First-principles data

According to transition-state theory on ωB97M-V//r2SCAN+rVV10 with a CCSD(T) cluster correction, the reaction Si3H8(g) + H* → SiH3* + Si2H6(g) (exchange with a surface group; the molecule's Si atom gives one of its own H atoms to the leaving group, and takes the surface's) at a surface Si atom on hydrogen-terminated Si(111) surface (1.15 nm² slab cell) (remark: not checked against measurements; a higher saddle may lie on the way) has a log10 of the rate constant of crossing the barrier in s⁻¹ (from the adsorbed state, 800 °C) of 3.7 and a log10 of the rate constant of crossing the barrier in s⁻¹ (from the adsorbed state, 1000 °C) of 5.1.
According to transition-state theory on RPBE//r2SCAN+rVV10, the etch step (*O)3Si(OH) + HF(g) + NH3(g) → (*O)2SiF(OH) + *OH + NH3(g) (HF breaking the Si-O back bond, with NH3 as the proton's relay) on α-quartz SiO2(10-10) with 7.6 vicinal silanols per nm² (periodic slab with a lateral area of 1.31 nm²) (remark: r2SCAN+rVV10 missed its lab check on barriers; the products lie above the transition state) has a log10 of the rate constant of crossing the barrier in s⁻¹ (from the adsorbed state, 25 °C) of -23.6, a log10 of the rate constant of crossing the barrier in s⁻¹ (from the adsorbed state, 250 °C) of -8.3 and a log10 of the rate constant of crossing the barrier in s⁻¹ (from the adsorbed state, 600 °C) of -0.2.
At the transition-state theory on ωB97M-V//r2SCAN+rVV10 level, the reaction Si2H6(g) + H* → Si2H5* + H2(g) (exchange with a surface group; the molecule's Si atom gives one of its own H atoms to the leaving group, and takes the surface's) at a surface Ge atom next to Si on H-covered Si(001)-2×1 (2.36 nm² cell) (remark: not checked against measurements) shows a log10 of the rate constant of crossing the barrier in s⁻¹ (from the adsorbed state, 800 °C) of 3.3 and a log10 of the rate constant of crossing the barrier in s⁻¹ (from the adsorbed state, 1000 °C) of 5.0.
At the transition-state theory on HSE06-D3(BJ)//r2SCAN+rVV10 level, the ligand transfer F* + AlCl(CH3)2 → Cl* + AlF(CH3)2, which hands Cl to the added Hf atom (originally bonded to 6 F) on HfF4 (100) with one HfF4 unit added (lateral cell area of 1.52 nm²) (remark: r2SCAN+rVV10 missed its lab check on barriers; a barrierless path may exist; a higher saddle may lie on the way; a lower path may exist; the products lie above the transition state) shows a log10 of the rate constant of crossing the barrier in s⁻¹ (from the adsorbed state, 150 °C) of 8.4, a log10 of the rate constant of crossing the barrier in s⁻¹ (from the adsorbed state, 250 °C) of 9.2 and a log10 of the rate constant of crossing the barrier in s⁻¹ (from the adsorbed state, 350 °C) of 9.8.
At the transition-state theory on HSE06-D3(BJ)//r2SCAN+rVV10 with a CCSD(T) cluster correction level, the etch step (*N)SiF3 + HF(g) + HF(g) → *NH + HF(g) + SiF4(g) (HF breaking the last Si-N back bond, with a second HF as the proton's relay; once the site has reacted with 2 HF) on β-Si3N4(0001) with 6.0 OH and 6.0 NH per nm² (1.50 nm² cell) (remark: r2SCAN+rVV10 missed its lab check on barriers; the surface is metastable, as it has a lower form) shows a log10 of the rate constant of crossing the barrier in s⁻¹ (from the adsorbed state, 25 °C) of -16.8, a log10 of the rate constant of crossing the barrier in s⁻¹ (from the adsorbed state, 250 °C) of -4.5 and a log10 of the rate constant of crossing the barrier in s⁻¹ (from the adsorbed state, 600 °C) of 1.9.
According to transition-state theory on r2SCAN+rVV10, the reaction PH2* → PH* + H* (decomposition of an adsorbed fragment; the group's H moves to a surface As atom that is three or more bonds from its site, and its P atom bonds to a surface Ga atom that is two bonds from its site) at two bonded surface atoms (Ga-PH2 and As-H) on otherwise bare GaAs(110) (1.35 nm² slab cell) (remark: this method missed its lab check on barriers) has a log10 of the rate constant of crossing the barrier in s⁻¹ (400 °C) of -1.2, a log10 of the rate constant of crossing the barrier in s⁻¹ (550 °C) of 1.2 and a log10 of the rate constant of crossing the barrier in s⁻¹ (700 °C) of 2.9.
According to transition-state theory on rev-vdW-DF2//r2SCAN+rVV10, the reaction O-H* + Si2Cl6 → O-Si(SiCl3)Cl2* + HCl (first ligand exchange; SiCl3 = trichlorosilyl) on OH-covered a-InGaZnO4 with 6.9 OH nm⁻² (1.16 nm² slab cell) (remark: r2SCAN+rVV10 missed its lab check on barriers; a barrierless path may exist; a more strongly bound state lies off this path; one patch of a glass that a learned potential made; the products lie above the transition state) has a log10 of the rate constant of crossing the barrier in s⁻¹ (from the adsorbed state, 100 °C) of 9.3, a log10 of the rate constant of crossing the barrier in s⁻¹ (from the adsorbed state, 200 °C) of 10.0, a log10 of the rate constant of crossing the barrier in s⁻¹ (from the adsorbed state, 300 °C) of 10.5 and a log10 of the rate constant of crossing the barrier in s⁻¹ (from the adsorbed state, 400 °C) of 10.8.
At the transition-state theory on HSE06-D3(BJ)//r2SCAN+rVV10 level, the reaction As (adatom) + Si (top layer) → As (top layer) + Si (adatom) (an adatom's exchange into the top layer) on bare Si(001)-(2×1) surface, biaxial strain +1.5% (2.44 nm² slab cell) (remark: not checked against measurements; a bare dimer is flat rather than buckled in some state; a structure isn't fully relaxed; on this stretched face a flat dimer may be lower; the path was followed in a higher electronic state) shows a log10 of the rate constant of crossing the barrier in s⁻¹ (400 °C) of 4.3, a log10 of the rate constant of crossing the barrier in s⁻¹ (600 °C) of 6.3, a log10 of the rate constant of crossing the barrier in s⁻¹ (800 °C) of 7.5 and a log10 of the rate constant of crossing the barrier in s⁻¹ (1000 °C) of 8.4.